harmonic transition-state theory on optB88-vdW//rev-vdW-DF2 predicts that the reaction SiCl2OCH(CH3)2* → CH3CH(CH3)O* + SiCl2* on Si-terminated C54-TiSi2(111) (remark: the same calculation in rev-vdW-DF2 missed its lab check on barriers) has a log10 of the forward rate coefficient in s⁻¹ at 200 °C of 6.1, a log10 of the forward rate coefficient in s⁻¹ at 300 °C of 7.4, a log10 of the forward rate coefficient in s⁻¹ at 400 °C of 8.3 and a base-10 logarithm of the per-site reverse rate constant in s⁻¹ at 300 °C and unit coverages of 10.9. harmonic transition-state theory on r2SCAN+rVV10//rev-vdW-DF2 gives the reaction Mo(N(CH3)2)4* → Mo(N(CH3)2)3* + N(CH3)2* on Mo(321) (remark: the same calculation in rev-vdW-DF2 missed its lab check on barriers; no saddle, as the path falls straight to the products) a log10 of the forward rate coefficient in s⁻¹ at 200 °C of 12.2, a log10 of the forward rate coefficient in s⁻¹ at 300 °C of 12.3, a log10 of the forward rate coefficient in s⁻¹ at 400 °C of 12.3, a base-10 logarithm of the per-site reverse rate constant in s⁻¹ at 300 °C and unit coverages of -9.4 and a base-10 logarithm of the reactive sticking coefficient at 300 °C of 0.0. harmonic transition-state theory on r2SCAN+rVV10//rev-vdW-DF2 gives the reaction between adsorbed cyclo[C(C(CH₂)(CH₃))CHCHC(CH₃)CHCH] and adsorbed O that yields adsorbed cyclo[C(C(CH)(CH₃))CHCHC(CH₃)CHCH] and OH on Ru(101̄1) (remark: the same calculation in rev-vdW-DF2 missed its lab check on barriers) a log10 k_fwd (s⁻¹ per site, unit coverages) at 200 °C of -0.6, a log10 k_fwd (s⁻¹ per site, unit coverages) at 300 °C of 1.9, a log10 k_fwd (s⁻¹ per site, unit coverages) at 400 °C of 3.6 and a base-10 logarithm of the per-site reverse rate constant in s⁻¹ at 300 °C and unit coverages of 4.3. harmonic transition-state theory on optB88-vdW//rev-vdW-DF2 predicts that H atom transfer from adsorbed NH₃ to the Al-terminated θ-CuAl₂(001) surface, leaving NH₂* (remark: the same calculation in rev-vdW-DF2 missed its lab check on barriers) has a log10 of the forward rate coefficient in s⁻¹ at 200 °C of 5.4, a log10 of the forward rate coefficient in s⁻¹ at 300 °C of 6.7, a log10 of the forward rate coefficient in s⁻¹ at 400 °C of 7.6, a base-10 logarithm of the per-site reverse rate constant in s⁻¹ at 300 °C and unit coverages of 1.7 and a base-10 logarithm of the reactive sticking coefficient at 300 °C of -1.5. harmonic transition-state theory on optB88-vdW//rev-vdW-DF2 predicts that TiCl₄* + AlCl₂* -> AlCl₃* + TiCl₃* on γ-TiAl(110) with Al termination (remark: the same calculation in rev-vdW-DF2 missed its lab check on barriers) has a log10 k_fwd (s⁻¹ per site, unit coverages) at 200 °C of 8.5, a log10 k_fwd (s⁻¹ per site, unit coverages) at 300 °C of 9.2, a log10 k_fwd (s⁻¹ per site, unit coverages) at 400 °C of 9.7 and a base-10 logarithm of the per-site reverse rate constant in s⁻¹ at 300 °C and unit coverages of 11.3. harmonic transition-state theory on RPBE//rev-vdW-DF2 gives the Al(C₂H₅)₂* fragmentation step giving Al(C₂H₅)* + C₂H₅* on an Al₃Sc(111) slab with an Al/Sc mixed termination a log10 of the forward rate coefficient in s⁻¹ at 200 °C of 2.4, a log10 of the forward rate coefficient in s⁻¹ at 300 °C of 4.1, a log10 of the forward rate coefficient in s⁻¹ at 400 °C of 5.2 and a base-10 logarithm of the per-site reverse rate constant in s⁻¹ at 300 °C and unit coverages of 5.1. harmonic transition-state theory on rev-vdW-DF2 predicts that SiHOH* → SiOH* + H* on the Si-terminated Mo₅Si₃(110) surface (remark: this method missed its lab check on barriers; the barrier may be too low, as DFT didn't follow the whole path) has a log10 of the forward rate coefficient in s⁻¹ at 200 °C of 7.7, a log10 of the forward rate coefficient in s⁻¹ at 300 °C of 8.6, a log10 of the forward rate coefficient in s⁻¹ at 400 °C of 9.2 and a base-10 logarithm of the per-site reverse rate constant in s⁻¹ at 300 °C and unit coverages of 6.0. harmonic transition-state theory on rev-vdW-DF2 gives the surface reaction CH₃CH₂CH(a) → CH₃CH₂C(a) + H(a) on the N termination of ε-TaN(101̄1) (remark: this method missed its lab check on barriers) a log10 of the forward rate coefficient in s⁻¹ at 200 °C of 9.7, a log10 of the forward rate coefficient in s⁻¹ at 300 °C of 10.2, a log10 of the forward rate coefficient in s⁻¹ at 400 °C of 10.5 and a base-10 logarithm of the per-site reverse rate constant in s⁻¹ at 300 °C and unit coverages of 3.5. harmonic transition-state theory on optB88-vdW//rev-vdW-DF2 predicts that the reaction TaH3(Cp)* → TaH3* + (Cp)* on Si-terminated TaSi2(10-12) (remark: the same calculation in rev-vdW-DF2 missed its lab check on barriers; the surface itself rearranges; a much lower path may exist; DFT didn't follow the whole path) has a log10 of the forward rate coefficient in s⁻¹ at 200 °C of -12.6, a log10 of the forward rate coefficient in s⁻¹ at 300 °C of -8.2, a log10 of the forward rate coefficient in s⁻¹ at 400 °C of -5.1 and a base-10 logarithm of the per-site reverse rate constant in s⁻¹ at 300 °C and unit coverages of 3.0. harmonic transition-state theory on RPBE//rev-vdW-DF2 gives decomposition of adsorbed CHCCCHCHC to adsorbed CHCHCCCH and adsorbed atomic carbon on Ni/Si-terminated NiSi(111) a log10 of the forward rate coefficient in s⁻¹ at 200 °C of 0.3, a log10 of the forward rate coefficient in s⁻¹ at 300 °C of 2.5 and a log10 of the forward rate coefficient in s⁻¹ at 400 °C of 4.1. harmonic transition-state theory on r2SCAN+rVV10//rev-vdW-DF2 gives the reaction WHCl4* → WCl4* + H* on W(110) (remark: the same calculation in rev-vdW-DF2 missed its lab check on barriers) a log10 of the forward rate coefficient in s⁻¹ at 200 °C of 9.8, a log10 of the forward rate coefficient in s⁻¹ at 300 °C of 10.4, a log10 of the forward rate coefficient in s⁻¹ at 400 °C of 10.9 and a base-10 logarithm of the per-site reverse rate constant in s⁻¹ at 300 °C and unit coverages of 6.6. harmonic transition-state theory on r2SCAN+rVV10//rev-vdW-DF2 predicts that CH₃CH(CH₃)CH₃* dissociation to CH₃CH(CH₂)CH₃* + H* on the RhAl(110) surface exposing both Al and Rh (remark: the same calculation in rev-vdW-DF2 missed its lab check on barriers) has a log10 of the forward rate coefficient in s⁻¹ at 200 °C of 3.9, a log10 of the forward rate coefficient in s⁻¹ at 300 °C of 5.5, a log10 of the forward rate coefficient in s⁻¹ at 400 °C of 6.5, a base-10 logarithm of the per-site reverse rate constant in s⁻¹ at 300 °C and unit coverages of 8.0 and a base-10 logarithm of the reactive sticking coefficient at 300 °C of -5.2. harmonic transition-state theory on r2SCAN+rVV10//rev-vdW-DF2 predicts that AlH₂(acac)* → AlH₂* + acac* on Cu(111) (acac: acetylacetonate) (remark: the same calculation in rev-vdW-DF2 missed its lab check on barriers; only an estimate, as no saddle converged; further bonds break past the saddle) has a log10 of the forward rate coefficient in s⁻¹ at 200 °C of -7.2, a log10 of the forward rate coefficient in s⁻¹ at 300 °C of -3.6, a log10 of the forward rate coefficient in s⁻¹ at 400 °C of -1.1, a base-10 logarithm of the per-site reverse rate constant in s⁻¹ at 300 °C and unit coverages of 11.4 and a base-10 logarithm of the reactive sticking coefficient at 300 °C of -4.8. harmonic transition-state theory on rev-vdW-DF2 predicts that CH₃CH₂C* dissociation to CH₃CHC* + H* on the TiN(100) surface exposing both N and Ti (remark: this method missed its lab check on barriers) has a log10 of the forward rate coefficient in s⁻¹ at 200 °C of 4.0, a log10 of the forward rate coefficient in s⁻¹ at 300 °C of 5.5, a log10 of the forward rate coefficient in s⁻¹ at 400 °C of 6.7 and a base-10 logarithm of the per-site reverse rate constant in s⁻¹ at 300 °C and unit coverages of 8.9. harmonic transition-state theory on rev-vdW-DF2 gives the dissociation of CHC* into C2* and H* on the Si-terminated HfSi(210) surface (lattice parameters b < c < a) (remark: this method missed its lab check on barriers) a log10 of the forward rate coefficient in s⁻¹ at 200 °C of 3.7, a log10 of the forward rate coefficient in s⁻¹ at 300 °C of 5.4, a log10 of the forward rate coefficient in s⁻¹ at 400 °C of 6.6 and a base-10 logarithm of the per-site reverse rate constant in s⁻¹ at 300 °C and unit coverages of 6.3. harmonic transition-state theory on optB88-vdW//rev-vdW-DF2 predicts that the dissociation of adsorbed CoI into adsorbed Co and I on Si-terminated CoSi₂(111) (remark: the same calculation in rev-vdW-DF2 missed its lab check on barriers) has a log10 of the forward rate coefficient in s⁻¹ at 200 °C of 8.5, a log10 of the forward rate coefficient in s⁻¹ at 300 °C of 9.2, a log10 of the forward rate coefficient in s⁻¹ at 400 °C of 9.6 and a base-10 logarithm of the per-site reverse rate constant in s⁻¹ at 300 °C and unit coverages of 9.1. harmonic transition-state theory on optB88-vdW//rev-vdW-DF2 gives NH* + O* → OH* + N* on Ir(111) (remark: the same calculation in rev-vdW-DF2 missed its lab check on barriers) a log10 k_fwd (s⁻¹ per site, unit coverages) at 200 °C of -2.4, a log10 k_fwd (s⁻¹ per site, unit coverages) at 300 °C of 0.3, a log10 k_fwd (s⁻¹ per site, unit coverages) at 400 °C of 2.3 and a base-10 logarithm of the per-site reverse rate constant in s⁻¹ at 300 °C and unit coverages of 4.1. harmonic transition-state theory on optB88-vdW//rev-vdW-DF2 predicts that the surface reaction TaBr₂* + H* → TaBr* + HBr* on the Al-terminated Al₃Ta(110) surface (remark: the same calculation in rev-vdW-DF2 missed its lab check on barriers) has a log10 k_fwd (s⁻¹ per site, unit coverages) at 200 °C of -6.5, a log10 k_fwd (s⁻¹ per site, unit coverages) at 300 °C of -3.0, a log10 k_fwd (s⁻¹ per site, unit coverages) at 400 °C of -0.5 and a base-10 logarithm of the per-site reverse rate constant in s⁻¹ at 300 °C and unit coverages of 12.3. harmonic transition-state theory on rev-vdW-DF2 gives the reaction Si2* → 2 Si* on Si-terminated NbSi2(10-12) (remark: this method missed its lab check on barriers; the saddle has no imaginary mode on a rigid slab) a log10 of the forward rate coefficient in s⁻¹ at 200 °C of 7.0, a log10 of the forward rate coefficient in s⁻¹ at 300 °C of 8.0, a log10 of the forward rate coefficient in s⁻¹ at 400 °C of 8.7 and a base-10 logarithm of the per-site reverse rate constant in s⁻¹ at 300 °C and unit coverages of 11.5. harmonic transition-state theory on r2SCAN+rVV10//rev-vdW-DF2 gives the reaction C2H2* → CHC* + H* on Pt(111) (remark: the same calculation in rev-vdW-DF2 missed its lab check on barriers) a log10 of the forward rate coefficient in s⁻¹ at 200 °C of 1.6, a log10 of the forward rate coefficient in s⁻¹ at 300 °C of 3.6, a log10 of the forward rate coefficient in s⁻¹ at 400 °C of 5.1, a base-10 logarithm of the per-site reverse rate constant in s⁻¹ at 300 °C and unit coverages of 6.0 and a base-10 logarithm of the reactive sticking coefficient at 300 °C of 0.0. harmonic transition-state theory on RPBE//rev-vdW-DF2 predicts that the reaction SiHF* → SiH* + F* on Rh(211) has a log10 of the forward rate coefficient in s⁻¹ at 200 °C of 0.5, a log10 of the forward rate coefficient in s⁻¹ at 300 °C of 2.7, a log10 of the forward rate coefficient in s⁻¹ at 400 °C of 4.2 and a base-10 logarithm of the per-site reverse rate constant in s⁻¹ at 300 °C and unit coverages of 3.8. harmonic transition-state theory on rev-vdW-DF2 predicts that the reaction AlCpI* → AlI* + (Cp)* on Al/Co-terminated CoAl(110) (remark: this method missed its lab check on barriers; the program warned about an electronic state) has a log10 of the forward rate coefficient in s⁻¹ at 200 °C of 7.3, a log10 of the forward rate coefficient in s⁻¹ at 300 °C of 8.4, a log10 of the forward rate coefficient in s⁻¹ at 400 °C of 9.2 and a base-10 logarithm of the per-site reverse rate constant in s⁻¹ at 300 °C and unit coverages of 9.7. harmonic transition-state theory on optB88-vdW//rev-vdW-DF2 predicts that the reaction (MeCp)* → cyclo[C(CH2)CHCHCHCH]* + H* on Si-terminated PtSi(011) (axes b < a < c) (remark: the same calculation in rev-vdW-DF2 missed its lab check on barriers; the barrier may be too low, as DFT didn't follow the whole path) has a log10 of the forward rate coefficient in s⁻¹ at 200 °C of 6.0, a log10 of the forward rate coefficient in s⁻¹ at 300 °C of 7.3, a log10 of the forward rate coefficient in s⁻¹ at 400 °C of 8.3 and a base-10 logarithm of the per-site reverse rate constant in s⁻¹ at 300 °C and unit coverages of 0.6. harmonic transition-state theory on optB88-vdW//rev-vdW-DF2 gives scission of chemisorbed CH₃CH into adsorbed CH₃ and adsorbed CH on CsCl-type RuSi(110) with Ru/Si termination (remark: the same calculation in rev-vdW-DF2 missed its lab check on barriers) a log10 of the forward rate coefficient in s⁻¹ at 200 °C of 1.1, a log10 of the forward rate coefficient in s⁻¹ at 300 °C of 3.2, a log10 of the forward rate coefficient in s⁻¹ at 400 °C of 4.7 and a base-10 logarithm of the per-site reverse rate constant in s⁻¹ at 300 °C and unit coverages of 4.5. harmonic transition-state theory on RPBE//rev-vdW-DF2 predicts that bond cleavage in (CH₃)₃CNH₂* yielding (CH₃)₃CNH* and H* on the Mo/N-terminated (001) facet of β-phase Mo₂N has a log10 of the forward rate coefficient in s⁻¹ at 200 °C of 1.6, a log10 of the forward rate coefficient in s⁻¹ at 300 °C of 3.5, a log10 of the forward rate coefficient in s⁻¹ at 400 °C of 4.9, a base-10 logarithm of the per-site reverse rate constant in s⁻¹ at 300 °C and unit coverages of 4.1 and a base-10 logarithm of the reactive sticking coefficient at 300 °C of -10.3. harmonic transition-state theory on rev-vdW-DF2 predicts that the formation of CH₂CCHCC* and O* from adsorbed CH₂C(O)CHCC on (010)-oriented ScSi with Sc/Si surface termination (Miller indices for c < a < b) (remark: this method missed its lab check on barriers) has a log10 of the forward rate coefficient in s⁻¹ at 200 °C of -0.5, a log10 of the forward rate coefficient in s⁻¹ at 300 °C of 1.9 and a log10 of the forward rate coefficient in s⁻¹ at 400 °C of 3.6. harmonic transition-state theory on RPBE//rev-vdW-DF2 gives the reaction Zr(Cp)* + H* → Zr* + CpH* on Si-terminated ZrSi2(021) (axes c < a < b) (remark: only an estimate, as no saddle converged) a log10 k_fwd (s⁻¹ per site, unit coverages) at 200 °C of -25.3, a log10 k_fwd (s⁻¹ per site, unit coverages) at 300 °C of -18.6, a log10 k_fwd (s⁻¹ per site, unit coverages) at 400 °C of -13.9 and a base-10 logarithm of the per-site reverse rate constant in s⁻¹ at 300 °C and unit coverages of 3.2. harmonic transition-state theory on RPBE//rev-vdW-DF2 gives the reaction SiH2Br2* → SiHBr2* + H* on Si-terminated hexagonal MoSi2(10-11) (remark: the saddle is mainly another motion than the bond's breaking; further bonds break past the saddle; the reactant is unbound in this method, so this means little) a log10 of the forward rate coefficient in s⁻¹ at 200 °C of 8.6, a log10 of the forward rate coefficient in s⁻¹ at 300 °C of 9.2 and a log10 of the forward rate coefficient in s⁻¹ at 400 °C of 9.6. harmonic transition-state theory on rev-vdW-DF2 gives the reaction SiHCl3* → SiHCl2* + Cl* on Ni(111) (remark: this method missed its lab check on barriers; it probably has a faster way to split; the saddle is mainly another motion than the bond's breaking) a log10 of the forward rate coefficient in s⁻¹ at 200 °C of 9.2, a log10 of the forward rate coefficient in s⁻¹ at 300 °C of 9.7, a log10 of the forward rate coefficient in s⁻¹ at 400 °C of 10.1, a base-10 logarithm of the per-site reverse rate constant in s⁻¹ at 300 °C and unit coverages of -3.0 and a base-10 logarithm of the reactive sticking coefficient at 300 °C of -2.8. harmonic transition-state theory on rev-vdW-DF2 predicts that the reaction Al(CH3CH(CH2)CH3)Cl* → Al(CH3CH(CH2)CH3)* + Cl* on Al/Ir-terminated IrAl(110) (remark: this method missed its lab check on barriers) has a log10 of the forward rate coefficient in s⁻¹ at 200 °C of 9.9, a log10 of the forward rate coefficient in s⁻¹ at 300 °C of 10.4, a log10 of the forward rate coefficient in s⁻¹ at 400 °C of 10.7 and a base-10 logarithm of the per-site reverse rate constant in s⁻¹ at 300 °C and unit coverages of 11.5. harmonic transition-state theory on RPBE//rev-vdW-DF2 predicts that H₂* + O* → OH* + H* on Mo₃Si (110), Si-terminated surface has a log10 k_fwd (s⁻¹ per site, unit coverages) at 200 °C of 7.9, a log10 k_fwd (s⁻¹ per site, unit coverages) at 300 °C of 8.7, a log10 k_fwd (s⁻¹ per site, unit coverages) at 400 °C of 9.3 and a base-10 logarithm of the per-site reverse rate constant in s⁻¹ at 300 °C and unit coverages of 8.2. harmonic transition-state theory on r2SCAN+rVV10//rev-vdW-DF2 gives AlBrI₃* → AlBrI₂* + I* on the Al-terminated Al₃Ti(110) surface (remark: the same calculation in rev-vdW-DF2 missed its lab check on barriers) a log10 of the forward rate coefficient in s⁻¹ at 200 °C of 4.0, a log10 of the forward rate coefficient in s⁻¹ at 300 °C of 5.5, a log10 of the forward rate coefficient in s⁻¹ at 400 °C of 6.6 and a base-10 logarithm of the per-site reverse rate constant in s⁻¹ at 300 °C and unit coverages of -3.9.